First-principles data

- ZrC [Fm-3m], B trapped at a vacancy of C, B next to 6 Zr: r²SCAN (remark: not checked against measurements) vacancy trapping energy of interstitial boron neglecting zero-point energy (positive when trapping is favorable) 2.40 eV, E_b of interstitial B to the vacancy (with ZPE, E_b > 0 for attraction) 2.42 eV